First-principles data

According to r²SCAN, an O atom (bonded to 2 In and 1 Zn; 1.60 Å from the defect) at interstitial H (charge +1; as a hydroxyl; nearest metals Zn at 2.4 Å, In at 2.5 Å, In at 2.7 Å, In at 2.7 Å and Zn at 3.6 Å) in reduced-density amorphous InGaZnO₄ (ρ = 5.24 g cm⁻³) (remark: not checked against measurements; a learned potential made the glass; without the cell's charged background, about 0.2 eV higher per unit of positive charge; with the core hole its sign may differ) has an O 1s BE shift (initial state only) vs. mean O BE of the defect-free film of -0.17 eV and an O 1s binding energy shift in the initial-state approximation, relative to the same atom without the defect of 0.33 eV.
At the r2SCAN on HSE06 geometries level, a technetium interstitial defect in diamond cubic silicon (charge -1, spin 1, about Td symmetry, nucleus: Si with 4 Si at 2.35 to 2.36 Å, 8.17 Å from the atom with the most spin, mean of 12 alike) (remark: sensitive to the k-mesh; the isotropic part lacks core polarization) shows a ²⁹Si Fermi contact term of -2.88 MHz and a silicon-29 dipolar hyperfine coupling constant (A∥ − A_iso)/2 of -0.23 MHz.
According to r2SCAN with HSE06 band edges, B on O's site in monoclinic HfO2 in P21/c (on the 4e site with 3 Hf + 1 O neighbours at a mean 2.19 Å) (remark: a further charge may be stable) has a highest thermodynamically stable charge state of 5 e and a lowest stable charge state of -3 e.
At the HSE06 ΔSCF on r2SCAN+rVV10 geometries level, a Mg atom (bonded to 7 C, and to O of the surface) of intact adsorbed MgCp2 on low-cristobalite SiO₂ (101) facet terminated by single silanols at 4.9/nm² (adsorbed at a surface density of 0.61 × 10¹⁴ per cm²) (remark: its lab check passed, but had no case like this; partly dissociated, with a bond stretched by over 18%; its calibration, in a metal, may not carry over) shows a Mg 2p3/2 binding energy (referenced to the vacuum level of the adsorbate-free surface, calibrated to one measured line) of 56.45 eV.
According to harmonic transition-state theory on rev-vdW-DF2, the surface step CH₃NC(CH)O* + O* → CH₃NC(C)O* + OH* on the (101̄1) face of ruthenium (remark: this method missed its lab check on barriers) has a log10(kf/s⁻¹) at 200 °C, per site at unit coverages of 0.8, a log10(kf/s⁻¹) at 300 °C, per site at unit coverages of 3.0, a log10(kf/s⁻¹) at 400 °C, per site at unit coverages of 4.5 and a log10(k_rev/s⁻¹) at 300 °C, per site at unit coverages of 3.6.
According to r2SCAN+rVV10, the coincidence interface of Mo(110) with Ti-terminated TiN(111) (coincidence-site match of 14:13 surface cells, θ = 0.8°, TiN strain 0.2%, -2.7%) (remark: not checked against measurements; an idealized interface) has a cleavage work within the molybdenum, leaving the interfacial molybdenum layer attached of 6.72 J/m^2.
According to PBE0-D3(BJ), the gas-phase reaction SeH(CF3) → SeH + CF3 has a Se-L bond length in the reactant (L = leaving ligand, bound through C) of 1.957 Å, a total Mayer-Wiberg bond order to the leaving ligand of 0.97, a relaxed force constant of the breaking bond of 253 N/m, a net Bader charge on the leaving group in the reactant of -0.21 e and an unrelaxed electronic dissociation energy of 287 kJ mol⁻¹.
At the RPBE level, LaNi₂Si in R3̄m (remark: not checked against measurements) shows a dimensionless electron–phonon coupling λel-ph of 0.368, a transport e-ph coupling strength in the a direction, λtr,a of 0.357, a c-axis transport electron–phonon coupling constant of 0.456 and an ω_log of 14.2 meV.